First-principles data

low-density amorphous InGaZnO4 (5.24 g/cm³), O atom (bonded to 2 In and 1 Ga; 2.80 Å from the defect) at an O vacancy holding one H (charge -1; as H on metal; the missing O was bonded to 1 In, 1 Ga and 1 Zn; nearest metals Zn at 1.6 Å, Ga at 2.1 Å, In at 2.7 Å, In at 3.6 Å and In at 3.7 Å)
functional: r2SCAN
remark: such values missed their lab check; a learned potential made the glass; metals trap two of the electrons, and in HSE06 such forms are almost never as stable as charge +1; includes a lasting rearrangement of the glass
oxygen-17 quadrupolar coupling C_Q: 5.39 MHz
EFG asymmetry parameter η: 0.34

interstitial F in amorphous In-Ga-Zn oxide (In:Ga:Zn = 3:1:2), at a site where it rests at charge -1 as a fluoride ion, with F bonded to Zn at 2.01 Å, Zn at 2.17 Å, Fermi level at the conduction band minimum, against ½F2
functional: DD-PBE0
remark: a learned potential made the glass; not checked against measurements; one site in one model
formation energy in charge state -1: -3.22 eV

TiO2:La (rutile, 2 La_Ti + 1 V_O in 8 f.u.), (110) film at a biaxial strain of -2%, lowest-energy atomic arrangement found, space group P1, ideal rutile basis with a ≤ b
functional: LDA
remark: the same calculation in r2SCAN+rVV10 missed its lab check; the rutile cell is probably only metastable; the rutile cell is partly reconstructed; for one orientation of the dopants; r2SCAN+rVV10 missed a lab check of how strain shifts anatase's soft mode; undoped rutile TiO2 comes out much too soft
frequency of the a-polarised soft phonon: 226 1/cm
soft TO mode frequency for E ∥ b: 226 1/cm
soft-mode frequency (E ∥ c): 122 1/cm
fraction of the a-axis ionic permittivity due to the soft mode: 0.08
Δε_soft/ε_ion along b: 0.08
soft-mode fraction of the ionic dielectric tensor component ε_ion,cc: 0.15

[1-10] asymmetric tilt boundary Σ3(22-1)/(001) in BCC Nb
functional: PBEsol + Landauer transport
remark: the same calculation in r2SCAN missed its lab check
AR: 0.504 fΩ m²
mean electron reflection probability for incidence from the (22-1) grain: 48.5 %
mean electron reflection probability for incidence from the (001) grain: 49.8 %
ballistic Landauer conductance per unit area: 0.9754 ×10¹⁵ S/m²

clean tungsten (110) surface, reaction HfCl4 → HfCl3* + Cl* at a full inhibitor layer of 1,2,4-triazole (bound by triazole → C2H3N3*; 2.7 per nm²), surface cell area 1.48 nm², p = 10 Pa
functional: transition-state theory on r2SCAN+rVV10
remark: not checked against measurements; the product can fall back, so it assumes a further step that takes 1 s; with estimated vibrations
base-10 logarithm of the per-site net rate in s⁻¹ at 150 °C, assuming no competing reactions: 4.1
base-10 logarithm of the per-site net rate in s⁻¹ at 250 °C, assuming no competing reactions: 3.9
base-10 logarithm of the per-site net rate in s⁻¹ at 350 °C, assuming no competing reactions: 2.3

gaseous WCl5(AsH3), name: (arsine)pentachlorotungsten
functional: ωB97X-D3(BJ)
W Hirshfeld charge: 0.42 e
Hirshfeld q_min(Cl): -0.19 e
most positive Hirshfeld charge on a single Cl atom: -0.10 e
Hirshfeld charge on the arsine ligand: 0.29 e
Hirshfeld spin on W: 0.73
minimum Hirshfeld atomic spin population ρs(Cl): -0.01

wurtzite GaN with Ca on 12.5% of the cation sites and Zr on 12.5% of the cation sites, stress-free, one quasi-random Ga36Ca6Zr6N48 cell
functional: LDA
remark: not checked against measurements
electromechanical coupling coefficient k_t²: 7.5 %

gas-phase dissociative electron attachment e⁻ + Nb(NtBu)F → Nb(NtBu) + F⁻
functional: ωB97M-V//ωB97X-D3(BJ)
remark: not checked against measurements
thermochemical threshold Eth(0 K): 2.72 eV

Re_Mo–H_ad complex in free-standing monolayer 2H-MoSe2
functional: rev-vdW-DF2
remark: the same atoms are lower as another defect; a lower bound, as the guest's own compounds aren't counted; not checked against measurements
E_f(q = 0) (Mo-rich, Re from hcp Re, H from H2 gas): 2.78 eV
E_f(q = 0) (Se-rich, Re from hcp Re, H from H2 gas): 0.93 eV

Cl-terminated Si(001)-(2×1), reaction GeH4(g) + Cl* → H* + GeH3Cl(g) (exchange with a surface group; the two bonds swap partners) at a surface Ge atom next to Ge, in-plane supercell area 2.36 nm²
functional: HSE06-D3(BJ)//r2SCAN+rVV10
remark: not checked against measurements
reactant adsorption energy (negative if bound): -0.19 eV
reaction energy ΔE, separated reactants → separated products: 0.03 eV
energy of the adsorbed products relative to the separated reactants, before desorption: -0.02 eV
energy of desorption of the gaseous product: 0.05 eV

B33 HfNi, geometry optimized at the r²SCAN level, axis convention a < c < b
functional: PBEsol + Boltzmann transport with a constant mean free path
remark: not checked against measurements
three-axis-averaged transverse orbital Δρ/ρ(0) at Bℓ = 100 T nm (ℓ the mean free path): 0.99 %
three-axis-averaged transverse orbital Δρ/ρ(0) at Bℓ = 1000 T nm (ℓ the mean free path): 34 %
ordinary (orbital) longitudinal magnetoresistance averaged over three axes at a field–mean-free-path product of 100 T nm: 0.57 %
ordinary (orbital) longitudinal magnetoresistance averaged over three axes at a field–mean-free-path product of 1000 T nm: 17 %

tetragonal molybdenum disilicide (space group I4/mmm, tetragonal), C11b-type structure, fully relaxed shear deformation in the (011)[100] system
functional: r2SCAN
remark: past the first instability in r2SCAN
E_strain at shear strain γ = 17.5%: 235.5 meV/atom
E_strain at shear strain γ = 19.2%: 275.5 meV/atom
E_strain at shear strain γ = 21%: 313.1 meV/atom